First-principles data

PET-OMAD-S (machine-learned potential) gives LaTiSi3 (P63/mmc) a stiffness matrix element C44 of 52.79 GPa, a VRH Poisson's ratio of 0.250, an isotropic aggregate VP of 6.213 km/s, a transverse acoustic velocity vT in polycrystalline form of 3.589 km/s and a Debye temperature from elastic constants of 448.6 K.